[DFT-r2SCAN] Pu3CdK4O12 (Im-3m): electron effective mass = 3.70 electron masses
[r2SCAN+rVV10] ScSI (Pmmn): electron effective mass = 2.00 electron masses